Relaxed structures from a DFT study of these cases:
- an O vacancy with 2 N in place of 2 O beside it near the interface of amorphous SiO2 on amorphous InGaZnO4 (model 2)
- an O vacancy near the interface of amorphous SiO2 on amorphous InGaZnO4 (model 2)

They can include metastable forms and reference structures, such as a clean host or a free molecule. Learned potentials proposed many of the starting structures, and made any amorphous part.

A periodic cell (Ga20In20N2O147Si35Zn20, charge +4), relaxed in HSE06:
244
Lattice="11 0 0 0 11 0 0 0 26.7144" pbc="T T T"
O 4.617 3.123 0.038
O 1.181 6.854 0.1
O 3.618 8.943 0.072
Zn 8.805 1.332 0.165
O 6.8 1.388 0.307
In 10.661 9.085 0.271
Zn 10.786 3.41 0.63
O 7.14 3.868 0.589
O 6.592 6.844 0.709
O 6.562 9.475 0.702
Ga 2.606 10.295 0.817
O 9.432 10.66 0.938
Zn 2.746 7.526 1.082
Zn 5.672 0.144 1.21
O 3.805 0.369 1.624
Zn 0.096 6.015 1.602
O 1.365 9.146 1.64
Zn 2.846 2.107 1.656
O 3.806 6.159 1.74
O 9.466 2.459 1.801
O 9.145 5.526 1.831
O 0.98 4.246 2.007
O 9.608 8.136 1.958
In 8.081 9.647 2.231
Zn 10.284 0.714 2.378
In 5.596 6.714 2.527
O 1.151 1.274 2.603
In 8.15 3.738 2.781
Ga 8.652 6.867 3.046
O 3.475 3.201 3.051
In 2.786 5.145 3.173
O 6.263 10.742 3.246
O 1.14 6.762 3.28
O 7.146 8.029 3.269
O 3.506 8.799 3.269
O 6.935 5.345 3.44
Ga 1.642 8.568 3.386
O 6.768 2.444 3.694
In 0.547 2.998 3.711
O 8.938 10.959 3.663
Ga 4.597 10.168 3.813
Zn 4.874 2.508 4.141
Zn 1.936 0.56 4.292
O 9.865 3.986 4.336
O 4.61 6.346 4.42
Ga 7.402 0.929 4.503
O 1.066 9.78 4.64
O 3.838 0.646 4.668
O 9.301 6.844 4.772
O 1.757 4.417 4.943
Ga 6.08 5.287 5.142
In 0.105 5.837 5.062
Zn 6.994 8.617 5.134
O 0.657 1.595 5.333
O 5.091 9.292 5.48
Zn 9.874 10.803 5.462
O 4.772 3.905 5.678
N 2.304 7.146 5.708
Ga 4.149 7.691 5.651
O 8.773 1.405 5.758
O 7.522 4.476 6.108
O 6.754 6.884 6.062
O 8.231 9.666 6.115
O 6.258 1.105 6.231
N 1.22 7.505 6.161
Ga 2.993 3.953 6.31
In 9.357 3.276 6.384
Ga 8.506 6.198 6.418
Ga 1.237 9.437 6.493
In 4.487 0.156 6.709
O 10.099 5.22 6.821
O 2.8 2.21 7.014
Zn 6.349 3.151 7.088
O 0.075 10.706 7.137
Ga 0.989 1.566 7.209
O 4.369 6.97 7.324
O 2.836 9.9 7.286
Zn 7.876 0.74 7.437
O 2.332 4.897 7.806
Ga 8.147 9.006 7.823
O 10.909 2.897 7.852
Zn 6.159 6.917 8.025
O 8.801 7.302 7.952
O 8.044 2.599 8.093
Zn 0.387 4.752 8.345
O 5.244 3.559 8.565
Ga 3.275 6.257 8.558
Zn 3.676 2.474 8.74
O 6.513 8.706 8.696
O 8.628 10.51 8.746
O 4.484 0.576 8.819
O 7.145 5.556 8.992
O 1.346 0.955 9.119
Zn 10.487 10.681 9.193
In 2.794 10.376 9.317
O 10.765 6.319 9.381
Ga 8.841 6.095 9.595
Ga 8.569 2.79 9.804
O 2.526 7.46 9.792
Ga 5.805 4.654 9.893
O 4.492 5.968 9.908
O 0.803 9.444 10.238
O 9.796 1.457 10.322
Ga 0.746 7.529 10.281
Ga 0.572 2.023 10.445
O 9.232 4.384 10.398
O 3.74 2.717 10.65
O 1.071 3.778 10.74
In 7.062 8.714 10.652
In 5.137 1.178 10.982
O 7.241 2.076 10.972
O 8.223 6.96 11.203
Ga 3.812 7.047 11.31
O 8.957 9.495 11.347
O 3.548 10.656 11.271
O 6.323 10.482 11.519
Ga 2.745 3.887 11.598
In 8.347 0.412 11.691
O 6.013 4.566 11.7
Zn 10.608 4.715 11.769
O 5.526 7.761 11.908
O 0.863 1.159 12.035
O 0.182 6.785 11.988
In 1.651 10.229 12.132
O 2.976 5.667 12.237
O 2.946 8.385 12.457
In 9.596 8.065 12.638
Zn 6.851 3.104 12.714
In 6.852 6.077 12.773
In 4.742 9.556 12.822
O 5.442 1.848 13.062
O 2.61 3.38 13.339
Zn 1.576 7.231 13.314
O 10.479 3.715 13.515
O 0.362 9.001 13.532
O 8.832 0.611 13.631
O 7.938 4.352 13.704
In 1.001 2.107 13.855
O 8.322 7.029 13.94
O 1.947 10.927 14.109
In 3.363 5.016 14.299
O 5.205 6.095 14.308
O 5.351 10.589 14.404
Si 5.276 1.184 14.555
Si 9.265 3.987 14.602
O 8.798 9.231 14.793
Si 0.88 9.959 14.82
Si 9.111 10.819 14.985
O 2.067 6.53 15.078
O 3.866 1.627 15.2
Si 8.111 7.875 15.333
O 10.694 10.898 15.347
O 6.401 1.891 15.502
O 8.921 2.672 15.47
O 3.99 8.141 15.539
Si 5.231 7.105 15.611
O 6.535 8.019 15.563
O 1.436 2.67 15.711
O 9.727 5.09 15.713
O 1.468 8.97 15.928
Si 2.509 7.757 16.108
Si 2.941 2.487 16.173
O 3.703 4.024 16.197
O 8.293 0.294 16.273
Si 7.808 1.83 16.299
O 8.774 7.254 16.635
O 5.077 6.152 16.894
Si 9.29 5.783 17.126
Si 4.549 4.731 17.454
O 2.968 1.924 17.652
O 2.617 7.428 17.656
O 7.793 2.323 17.826
O 8.113 4.949 17.841
O 5.774 3.824 17.868
O 10.439 6.06 18.212
O 0.613 0.742 18.448
Si 7.273 3.712 18.46
O 3.542 4.865 18.672
Si 1.882 1.725 18.819
Si 2.551 7.847 19.23
O 1.296 3.146 19.296
O 9.792 9.711 19.311
O 2.934 9.393 19.452
Si 10.772 10.985 19.621
Si 10.799 6.479 19.747
O 1.076 7.453 19.716
O 2.809 1.027 19.946
O 7.269 3.689 20.068
O 3.585 6.994 20.116
Si 3.732 5.398 20.2
O 9.84 1.058 20.421
O 9.661 7.364 20.491
Si 2.506 10.55 20.509
O 0.077 5.105 20.57
Si 1.196 3.941 20.696
O 5.194 5.107 20.732
Si 9.247 8.917 20.656
O 0.911 10.447 20.652
O 7.664 8.95 21.044
O 2.6 4.661 21.071
Si 6.458 4.332 21.322
O 0.925 2.805 21.817
Si 9.335 0.508 21.862
O 9.781 9.902 21.896
O 3.193 10.442 21.938
O 7.723 0.432 22.023
O 7.377 5.414 22.068
O 5.902 3.198 22.334
Si 7.223 9.895 22.306
O 5.635 9.757 22.412
O 9.981 1.448 23.003
Si 4.372 10.544 22.998
Si 0.402 2.198 23.194
O 4.845 1.024 23.411
O 9.498 4.798 23.423
Si 8.187 5.766 23.405
O 8.856 7.253 23.418
Si 5.283 2.549 23.652
O 7.836 9.568 23.795
O 1.312 1.146 24.06
O 3.906 3.264 24.212
O 0.443 3.41 24.265
O 3.802 9.805 24.329
O 0.754 5.961 24.366
Si 8.859 8.498 24.439
Si 10.653 4.776 24.512
O 7.325 5.537 24.728
O 6.362 2.716 24.866
O 3.004 7.272 24.909
O 10.279 8.973 25.011
Si 3.979 8.519 25.244
O 5.53 8.091 25.308
Si 1.895 6.228 25.455
Si 1.089 1.243 25.661
Si 3.373 3.426 25.712
O 2.646 4.847 25.905
O 8.136 7.994 25.863
O 10.094 4.795 26.061
O 10.673 1.8 26.208
O 2.298 2.269 26.293
O 1.342 10.801 26.347
Si 6.228 2.824 26.476
Si 6.636 8.163 26.469
In 8.12 5.544 26.576

A periodic cell (Ga20In20N2O147Si35Zn20, charge +3, net moment 1 μB), relaxed in HSE06:
244
Lattice="11 0 0 0 11 0 0 0 26.7144" pbc="T T T"
O 4.633 3.043 0.047
O 1.184 6.813 0.118
O 3.572 8.873 0.135
Zn 8.814 1.23 0.177
O 6.798 1.295 0.293
In 10.707 8.988 0.33
Zn 10.828 3.285 0.615
O 7.159 3.782 0.589
O 6.65 6.747 0.659
O 6.585 9.388 0.707
Ga 2.571 10.199 0.956
O 9.469 10.579 0.954
Zn 5.694 0.058 1.248
Zn 2.644 7.509 1.282
Zn 0.138 5.859 1.575
O 3.857 6.134 1.64
O 3.824 0.236 1.733
Zn 2.884 1.986 1.716
O 9.487 2.366 1.766
O 9.197 5.433 1.822
O 1.363 9.078 1.845
O 9.604 8.067 1.939
O 1.07 4.087 1.957
In 8.093 9.57 2.241
Zn 10.312 0.644 2.401
In 5.673 6.583 2.452
O 1.188 1.179 2.671
In 8.226 3.635 2.821
O 3.616 3.106 3.031
Ga 8.722 6.79 3.041
In 2.898 5.024 3.052
O 1.201 6.62 3.132
O 6.255 10.639 3.22
O 7.184 7.918 3.253
O 7.018 5.261 3.429
O 3.438 8.701 3.504
O 8.931 10.91 3.648
O 6.825 2.361 3.734
In 0.646 2.95 3.736
Ga 1.561 8.43 3.733
Ga 4.585 10.136 3.842
Zn 4.943 2.453 4.25
O 9.931 3.899 4.3
O 4.622 6.188 4.281
Zn 1.932 0.499 4.414
Ga 7.449 0.833 4.533
O 3.844 0.606 4.719
O 9.489 6.804 4.718
O 0.847 9.827 4.815
O 1.916 4.388 4.888
In 0.347 5.855 5.032
Ga 6.147 5.251 5.115
Zn 6.925 8.579 5.104
Ga 3.962 7.582 5.337
O 0.707 1.637 5.41
N 1.985 7.385 5.544
O 5.049 9.173 5.459
Zn 9.909 10.703 5.457
O 4.894 3.906 5.746
O 8.852 1.344 5.788
O 6.841 6.819 5.999
O 8.348 9.483 6.014
O 6.361 0.762 6.145
O 7.694 4.488 6.082
In 9.484 3.237 6.337
Ga 3.094 4.008 6.346
Ga 8.642 6.219 6.336
In 4.574 0.051 6.744
O 10.272 5.255 6.733
Ga 1.189 9.504 6.667
N 1.657 7.683 6.841
O 2.84 2.282 7.018
O 4.331 6.919 7.029
Ga 1.046 1.611 7.279
O 2.812 10.117 7.331
O 0.048 10.785 7.311
Zn 7.851 0.791 7.44
Zn 6.57 3.679 7.42
Ga 8.119 8.974 7.739
O 2.346 4.972 7.773
O 10.925 2.93 7.918
Zn 6.029 6.932 7.897
O 8.811 7.273 7.93
O 8.09 2.627 8.097
Ga 2.978 6.669 8.207
Zn 0.437 4.81 8.338
O 6.467 8.688 8.593
Zn 3.653 2.477 8.745
O 5.268 3.516 8.715
O 8.502 10.474 8.726
O 4.551 0.597 8.871
O 7.042 5.557 8.914
O 1.495 1.107 9.157
Zn 10.343 10.699 9.246
O 10.742 6.349 9.422
In 2.801 10.445 9.367
Ga 8.761 6.136 9.545
O 4.362 6.209 9.662
O 2.459 7.742 9.723
Ga 8.564 2.833 9.818
Ga 5.595 4.853 9.885
O 9.782 1.472 10.298
Ga 0.676 7.649 10.252
O 0.667 9.561 10.307
Ga 0.557 2.096 10.4
O 9.148 4.458 10.395
In 7.027 8.837 10.546
O 3.684 2.791 10.66
O 1.006 3.866 10.712
In 5.125 1.276 10.937
O 7.249 2.158 11.009
O 8.156 7.051 11.133
Ga 3.742 7.163 11.156
O 8.895 9.583 11.344
O 3.505 10.769 11.319
Ga 2.682 3.989 11.548
O 6.302 10.57 11.498
O 5.862 4.728 11.682
Zn 10.57 4.846 11.703
In 8.31 0.494 11.758
O 5.471 7.861 11.815
O 0.836 1.271 12.017
O 0.14 6.885 11.98
O 2.961 5.774 12.141
In 1.587 10.332 12.159
O 2.894 8.476 12.419
Zn 6.755 3.256 12.644
In 9.555 8.153 12.614
In 6.79 6.219 12.709
In 4.705 9.63 12.765
O 5.415 1.939 13.032
O 2.525 3.519 13.307
Zn 1.553 7.325 13.283
O 10.395 3.817 13.464
O 9.009 0.645 13.637
O 0.309 9.062 13.578
O 7.852 4.466 13.659
In 0.918 2.237 13.815
O 8.285 7.097 13.911
O 1.813 0.044 14.138
In 3.357 5.114 14.232
O 5.184 6.18 14.296
O 5.287 10.67 14.361
Si 5.207 1.265 14.512
Si 9.177 4.07 14.544
O 8.716 9.296 14.77
Si 0.828 10.011 14.87
O 2.059 6.602 15.041
Si 9.107 10.854 15.02
O 3.783 1.715 15.119
Si 8.092 7.919 15.321
O 8.818 2.738 15.381
O 6.305 1.962 15.499
O 10.636 10.838 15.54
Si 5.214 7.149 15.626
O 6.526 8.047 15.608
O 3.987 8.196 15.576
O 1.36 2.743 15.69
O 9.654 5.125 15.697
O 1.494 9.031 15.942
Si 2.871 2.551 16.127
Si 2.5 7.797 16.104
O 8.201 0.364 16.231
Si 7.734 1.902 16.25
O 3.644 4.082 16.172
O 8.796 7.312 16.613
O 5.046 6.175 16.892
Si 9.253 5.823 17.115
Si 4.508 4.751 17.433
O 2.93 1.935 17.589
O 2.581 7.409 17.645
O 7.784 2.396 17.778
O 5.74 3.845 17.835
O 8.052 5.028 17.844
O 10.413 6.044 18.204
Si 7.236 3.759 18.438
O 0.626 0.709 18.455
O 3.534 4.854 18.683
Si 1.902 1.693 18.799
Si 2.537 7.814 19.223
O 1.317 3.102 19.311
O 9.834 9.67 19.327
O 2.918 9.359 19.445
Si 10.796 10.959 19.639
Si 10.792 6.432 19.745
O 1.072 7.403 19.723
O 2.865 0.985 19.891
O 7.23 3.689 20.044
O 3.583 6.976 20.11
Si 3.728 5.38 20.213
O 9.843 1.02 20.43
O 9.662 7.321 20.497
Si 2.541 10.53 20.506
O 0.071 5.049 20.554
Si 1.203 3.895 20.709
Si 9.269 8.88 20.668
O 0.946 10.464 20.681
O 5.184 5.103 20.773
O 2.594 4.642 21.081
O 7.686 8.924 21.055
Si 6.452 4.305 21.336
O 0.957 2.749 21.829
Si 9.359 0.465 21.878
O 9.815 9.862 21.901
O 3.248 10.411 21.925
O 7.747 0.391 22.048
O 7.413 5.353 22.076
O 5.892 3.16 22.337
Si 7.251 9.851 22.337
O 5.667 9.7 22.467
O 10.021 1.395 23.015
Si 4.389 10.483 23.035
Si 0.45 2.127 23.214
O 4.86 0.971 23.427
O 9.56 4.748 23.416
Si 8.243 5.71 23.406
O 8.899 7.204 23.413
Si 5.287 2.501 23.664
O 7.9 9.524 23.804
O 1.347 1.057 24.077
O 3.908 3.205 24.231
O 0.501 3.346 24.272
O 0.799 5.9 24.391
O 3.793 9.746 24.356
Si 10.707 4.71 24.518
Si 8.912 8.441 24.453
O 7.388 5.467 24.727
O 6.375 2.664 24.867
O 3.025 7.213 24.931
O 10.325 8.9 25.049
O 5.519 8.058 25.337
Si 3.962 8.475 25.312
Si 1.927 6.177 25.498
Si 1.122 1.132 25.684
Si 3.377 3.351 25.739
O 8.156 7.936 25.843
O 2.648 4.771 25.94
O 10.14 4.7 26.062
O 10.694 1.695 26.181
O 2.324 2.169 26.313
O 1.367 10.706 26.412
Si 6.242 2.743 26.483
Si 6.665 8.094 26.458
In 8.168 5.439 26.583

A periodic cell (Ga20In20O150Si35Zn20), relaxed in r2SCAN:
245
Lattice="11 0 0 0 11 0 0 0 26.7144" pbc="T T T"
O 4.718 3.167 0.011
O 1.277 7.051 0.084
O 3.617 8.958 0.147
Zn 8.915 1.249 0.193
In 10.951 9.109 0.239
O 6.876 1.323 0.295
O 7.233 3.799 0.585
Zn 10.894 3.385 0.67
O 6.639 6.795 0.676
O 6.671 9.429 0.771
Ga 2.698 10.423 0.855
O 9.594 10.575 0.922
Zn 5.841 0.115 1.382
O 3.97 0.558 1.405
Zn 2.849 7.578 1.369
Zn 0.173 6.158 1.61
O 9.543 2.363 1.726
O 3.949 6.052 1.663
O 1.397 9.495 1.801
O 9.186 5.438 1.901
O 0.99 4.367 1.998
O 9.893 7.989 1.977
In 8.291 9.45 2.21
Zn 10.506 0.683 2.389
In 5.732 6.538 2.537
Zn 3.238 1.79 2.634
In 8.12 3.522 2.78
O 1.216 1.412 2.947
O 1.48 6.967 2.924
In 2.787 5.251 3.196
Ga 9.043 6.761 3.202
O 3.604 8.782 3.178
O 7.424 7.76 3.303
O 6.435 10.421 3.28
O 6.764 4.995 3.434
Ga 1.738 8.701 3.56
O 9.123 10.845 3.568
O 6.805 2.11 3.7
In 0.522 3.29 3.796
O 3.173 3.274 3.799
Ga 4.733 10.004 3.93
O 3.942 0.61 4.259
O 9.591 3.772 4.265
Ga 7.574 0.617 4.435
O 4.504 6.153 4.396
O 1.038 10.011 4.711
Zn 1.977 0.819 4.779
Zn 5.255 1.945 4.948
O 9.67 6.665 4.948
O 1.71 4.816 5.136
Ga 6.034 5.033 5.131
Zn 7.107 8.393 5.178
Zn 10.124 10.741 5.363
O 2.063 7.794 5.521
O 5.116 8.932 5.47
O 0.365 2.132 5.588
Ga 3.915 7.455 5.584
O 8.786 1.123 5.793
Ga 3.044 3.571 5.879
O 4.981 3.659 5.854
O 8.63 9.326 5.871
O 6.772 6.628 5.96
O 6.277 0.494 6.115
O 7.61 4.274 6.118
In 0.557 6.3 6.115
In 9.498 3.033 6.285
Ga 8.547 5.914 6.322
O 2.77 1.763 6.412
Ga 1.377 9.423 6.534
O 10.104 5 7.022
O 0.266 10.866 7.083
O 4.226 6.659 7.191
Ga 1.074 1.558 7.309
O 2.982 9.767 7.35
In 5.055 10.237 7.27
Zn 7.883 0.539 7.41
O 0.099 8.266 7.427
Ga 9.244 8.737 7.471
Zn 6.607 3.587 7.583
O 2.884 4.009 7.716
Zn 6.069 6.919 7.891
O 8.535 7.074 7.882
O 8.153 2.385 8.088
O 10.961 2.688 8.341
Ga 3.1 5.739 8.283
O 1.293 6.147 8.283
O 5.982 8.766 8.49
Zn 3.633 2.371 8.609
O 8.558 10.075 8.595
Zn 0.155 4.582 8.75
O 4.611 0.466 8.94
O 5.502 3.04 8.959
O 6.79 5.425 8.979
O 1.923 1.237 9.064
Ga 0.801 7.801 9.27
In 2.821 10.297 9.389
Ga 8.553 6.153 9.555
O 2.633 8.064 9.723
Ga 8.586 2.752 9.812
Zn 10.037 10.533 9.779
O 3.986 5.75 9.883
Ga 5.394 4.531 10.033
Ga 0.588 2.05 10.145
O 9.313 4.484 10.101
O 10.267 7.177 10.056
O 0.731 9.712 10.098
In 7.054 9.09 10.215
O 9.733 1.4 10.421
O 0.944 3.898 10.643
O 3.807 2.991 10.693
In 5.133 1.353 10.908
O 7.81 7.186 10.938
O 7.323 2.276 11.141
Ga 3.534 7.219 11.138
O 8.919 9.72 11.299
O 3.522 10.843 11.388
Ga 2.601 4.056 11.51
O 6.344 10.64 11.473
O 5.253 7.888 11.681
O 0.951 1.29 11.8
O 5.762 4.743 11.803
Zn 10.501 4.722 11.799
In 8.241 0.566 12.047
In 9.625 7.901 12.074
In 1.529 10.284 12.075
O 2.779 5.839 12.202
O 2.727 8.498 12.533
In 6.621 6.423 12.596
O 10.773 6.341 12.723
In 4.628 9.614 12.714
Zn 6.777 3.394 12.758
O 5.641 1.918 13.214
O 2.424 3.481 13.255
Zn 1.383 7.185 13.26
O 7.981 4.813 13.393
O 0.143 9.014 13.42
O 10.239 3.56 13.451
O 8.075 7.554 13.637
In 0.811 2.125 13.696
O 9.273 0.722 13.796
O 1.51 0.076 14.081
In 3.301 5.06 14.181
O 5.156 6.097 14.289
Si 9.074 4.167 14.425
O 5.245 10.578 14.356
Si 5.207 1.162 14.602
Si 0.678 9.865 14.74
O 3.711 1.624 15.036
O 8.121 9.671 15.004
O 8.174 3.003 15.113
O 2.077 6.507 15.089
Si 8.006 8.093 15.163
Si 9.106 10.917 15.191
O 4.03 8.172 15.535
O 1.271 2.638 15.619
Si 5.182 7.048 15.619
O 9.636 5.04 15.688
O 1.573 8.987 15.723
O 10.524 10.387 15.706
O 6.567 7.77 15.791
O 6.147 1.64 15.861
Si 2.78 2.449 16.041
Si 2.532 7.766 16.026
O 3.577 3.967 16.15
O 9.024 7.447 16.244
Si 7.641 2.064 16.31
O 8.563 0.769 16.425
Si 9.221 5.989 16.945
O 4.827 6.124 16.885
Si 4.375 4.682 17.411
O 2.86 1.855 17.528
O 2.537 7.516 17.613
O 7.891 5.389 17.697
O 7.878 2.748 17.753
O 5.688 3.908 17.859
O 10.315 6.175 18.124
O 0.55 0.71 18.442
Si 7.213 4.069 18.376
Si 1.832 1.699 18.747
O 3.431 4.784 18.691
O 1.252 3.13 19.219
Si 2.481 7.866 19.186
O 9.751 9.696 19.356
O 2.878 9.398 19.493
Si 10.724 10.986 19.637
Si 10.711 6.502 19.67
O 1.007 7.459 19.688
O 2.777 1.035 19.891
O 7.266 4.035 19.992
O 3.516 6.981 20.049
Si 3.638 5.385 20.192
O 9.777 1.06 20.422
O 10.972 5.084 20.428
O 9.604 7.36 20.504
Si 2.475 10.582 20.529
Si 1.099 3.929 20.615
Si 9.207 8.915 20.712
O 0.876 10.493 20.688
O 5.075 5.128 20.821
O 2.472 4.682 21.054
O 7.627 8.95 21.119
Si 6.443 4.464 21.335
O 0.811 2.785 21.72
Si 9.29 0.532 21.882
O 9.754 9.924 21.93
O 7.676 0.447 22.034
O 3.187 10.5 21.953
O 7.335 5.535 22.134
O 6.016 3.233 22.306
Si 7.194 9.914 22.38
O 5.606 9.786 22.479
O 9.913 1.503 23.004
Si 4.349 10.612 23.049
Si 0.366 2.222 23.156
O 4.827 1.116 23.363
O 9.562 4.914 23.41
O 8.851 7.345 23.42
Si 8.219 5.84 23.453
Si 5.357 2.619 23.646
O 7.846 9.634 23.857
O 1.284 1.139 23.95
O 4.043 3.426 24.203
O 0.478 3.468 24.169
O 0.832 6.018 24.402
O 3.814 9.894 24.4
Si 10.723 4.835 24.515
Si 8.901 8.562 24.488
O 6.46 2.668 24.846
O 7.41 5.558 24.794
O 3.085 7.339 24.872
O 10.339 9.032 24.994
O 5.574 8.186 25.341
Si 4.008 8.591 25.322
Si 1.986 6.318 25.493
Si 1.195 1.268 25.585
Si 3.45 3.482 25.721
O 2.712 4.917 25.929
O 8.198 8.018 25.888
O 2.368 2.314 26.072
O 10.18 4.8 26.064
O 10.774 1.808 26.16
O 1.489 10.81 26.243
Si 6.3 2.768 26.472
Si 6.692 8.15 26.499
In 8.219 5.512 26.669
